Relaxed structures from a DFT study of these cases:
- solid Mn(C6H5O)(CO)3 (C6H5O has SMILES [O-]C=C1C=CC=C1); molecular crystal
- gaseous Mn(C6H5O)(CO)3 (C6H5O has SMILES [O-]C=C1C=CC=C1)

They can include metastable forms, forms that only their symmetry keeps from distorting, and reference structures, such as a clean host or a free molecule. Many lattices were held, and may come from another functional.

The crystal (Mn(C6H5O)(CO)3), relaxed in rev-vdW-DF2 with the lattice free:
{"group": "P2_1/c", "cell": {"a": 7.891, "b": 11.413, "c": 12.38, "beta": 129.27}, "sites": [["C", "4e", 0.083, 0.1849, 0.239], ["C", "4e", 0.1085, 0.1437, 0.9592], ["C", "4e", 0.1204, 0.2326, 0.4724], ["C", "4e", 0.1886, 0.1012, 0.7617], ["C", "4e", 0.3283, 0.0997, 0.0395], ["C", "4e", 0.3474, 0.1986, 0.5611], ["C", "4e", 0.4279, 0.0778, 0.5922], ["C", "4e", 0.4749, 0.1958, 0.1019], ["C", "4e", 0.4912, 0.239, 0.3917], ["H", "4e", 0.017, 0.6726, 0.0749], ["H", "4e", 0.0411, 0.5921, 0.6043], ["H", "4e", 0.2984, 0.0093, 0.5348], ["H", "4e", 0.3476, 0.692, 0.3318], ["H", "4e", 0.373, 0.0079, 0.0489], ["Mn", "4e", 0.2632, 0.2172, 0.8799], ["O", "4e", 0.0397, 0.6218, 0.3532], ["O", "4e", 0.1388, 0.0245, 0.6837], ["O", "4e", 0.3562, 0.7081, 0.0958], ["O", "4e", 0.3768, 0.5511, 0.8246]]}

A free molecule (9 C, 5 H, 1 Mn and 4 O atoms), relaxed in rev-vdW-DF2:
19
pbc="F F F"
H -0.673 2.306 -1.955
H 0.488 0.738 2.681
H -1.164 -1.351 2.183
H 0.457 2.359 0.519
H -2.227 -1.006 -0.287
O 2.994 0.787 -1.137
O 2.228 -2.397 1.57
O 0.293 -2.341 -2.232
O -2.095 0.924 -2.446
C 2.054 0.272 -0.679
C 1.595 -1.642 0.948
C 0.428 -1.61 -1.337
C -1.276 1.405 -1.675
C -0.091 0.586 1.774
C -0.971 -0.519 1.51
C -0.108 1.437 0.639
C -1.529 -0.345 0.22
C -1.005 0.874 -0.334
Mn 0.602 -0.478 0.036
